{"compound": "MgScAlSe4", "space_group": "Imma, No. 74", "method": "r2SCAN", "remark": "the crystal is unstable", "energy to give off solid Se [eV per Se atom]": 1.54}
{"compound": "NiPd6Sn", "space_group": "P4/mmm, No. 123", "method": "PBEsol", "bulk modulus [GPa]": 190}